Q: What does PBE0-D3(BJ) on r²SCAN+rVV10 geometries give for the reaction S-S + HBr → S-Br + H-S of one molecule with one S-S bond in a-GeS2 (mean value for 3 representative bonds) (remark: barely checked against measurements; a learned potential made the glass; probably about 0.2 eV too low, to judge by coupled cluster on molecules; many such bonds gave no path; at some sites a higher saddle may lie on the way)?
A: The TS energy (relative to the isolated molecule and bare glass) is 1.39 eV and the activation barrier ΔE‡ referenced to the molecule's most stable precursor state at the bond is 1.78 eV.

Q: What does LAK on r²SCAN geometries give for an In atom (neighbours O at 2.04, 2.10 and 2.12 Å; nearest metal Ga at 3.12 Å; 1.94 Å from the defect) with the most spin in its sphere at an O vacancy holding one H (charge 0; as H on metal; the missing O was bonded to 2 In and 2 Zn; nearest metals In at 1.9 Å, Zn at 2.2 Å, In at 2.3 Å, Zn at 2.3 Å and In at 3.3 Å) in amorphous In-Ga-Zn oxide (In:Ga:Zn = 4:2:3) (remark: a learned potential made the glass; this form is never the stable one in HSE06)?
A: The l = 0 component of the spin population in the atom's PAW augmentation sphere is 0.120 electrons, the p spin population ρp inside the atom's PAW sphere is 0.093 electrons and the d-orbital spin population in the atom's PAW sphere is 0.000 electrons.

Q: What does r2SCAN meta-GGA give for S on C's site next to interstitial F in 4H-SiC (P63mc) (in its lowest form at each charge) (remark: not checked against measurements)?
A: The relaxation volume of the defect with charge 0 is 18.0 Å³, the dE_f/dε for biaxial strain in the (001) plane, tension positive, q = 0 is -456 meV/%, the strain derivative of the defect formation energy for uniaxial stress along [100] (tensile strain positive), charge state 0, minimum over defect orientations is -184 meV/% and the strain derivative of the defect formation energy for uniaxial stress along [100] (tensile strain positive), charge state 0, maximum over defect orientations is -180 meV/%.

Q: What does LAK on r²SCAN geometries give for a Ga atom (bonded to 4 O; 3.67 Å from the defect) at an O vacancy with one H 3.5 Å away (charge -1; as H on metal; the missing O was bonded to 1 Ga and 3 Zn; the metals nearest to the vacant site are Zn at 1.5 Å, Ga at 1.7 Å, Zn at 2.0 Å, In at 3.3 Å and Ga at 3.5 Å) in amorphous In-Ga-Zn oxide (In:Ga:Zn = 3:2:1) (remark: such values missed their lab check; a learned potential made the glass; metals trap two of the electrons, and in HSE06 such forms are almost never as stable as charge +1)?
A: The ⁷¹Ga QCC (C_Q) is 17.2 MHz.

Task: estimate the G0W0@ωB97X-D3(BJ)//ωB97X-D3(BJ) result for gaseous CH2FCH=CH2 (name: 3-fluoropropene) (remark: not checked against measurements).
Answer: IE of occupied level 9, numbered from the top with degenerate levels merged 22.9 eV, IE of occupied level 10, numbered from the top with degenerate levels merged 25.5 eV and IE of occupied level 11, numbered from the top with degenerate levels merged 37.3 eV

Q: What does transition-state theory on r²SCAN+rVV10 give for the reaction W-O + HF → W-F + H-O of one molecule with one W-O bond in a-WO3 (representative scissile bond of 1.93 Å, attacked W center 6-fold coordinated by O, departing O 2-fold by W with a bond angle of 109°) (remark: not checked against measurements; a learned potential made the glass; its cells are open ones, with large voids; the search is unsure in glasses with a metal; the attacked bond doesn't fully break; no tunnelling or back reaction)?
A: The log10 of the rate constant in s⁻¹ from the pre-reaction complex at 400 °C is 5.9, the log10(r/s⁻¹) for the per-bond rate r at 400 °C and an equilibrium gas pressure of 1 bar is 2.9, the log10 of the rate constant in s⁻¹ from the pre-reaction complex at 900 °C is 8.3 and the log10(r/s⁻¹) for the per-bond rate r at 900 °C and an equilibrium gas pressure of 1 bar is 4.0.

Task: estimate the rev-vdW-DF2 result for Me-amd* + O* → CH3NC(CH3)NCH2* + OH* on Co(0001) (Me-amd: N,N'-dimethylacetamidinate) (remark: not checked against measurements).
Answer: ΔrE for separately adsorbed species 0.23 eV

Q: What does HSE06 + one-dimensional multiphonon theory give for a Cu–B defect pair (Cu_i–B_Si) in α-quartz SiO2 (P3_221, #154) (total magnetic moment 1 μB for q = -1 and 0 μB for q = -2, metastable configuration at q = -2) (remark: one charge is never the lowest (negative U); the repulsion is overstated; such values missed their lab check badly, and real capture can be far faster)?
A: The direct multiphonon electron capture cross-section at 300 K, charge state -1 is 2.1e-18 cm², the direct multiphonon electron capture cross-section at 150 K, charge state -1 is 1e-19 cm², the direct multiphonon electron capture cross-section at 450 K, charge state -1 is 8e-18 cm², the Cn (300 K, direct multiphonon capture, defect charge q = -1 before capture) is 3.5e-11 cm³/s and the activation energy of the electron capture cross-section near 300 K, charge state -1 is 0.10 eV.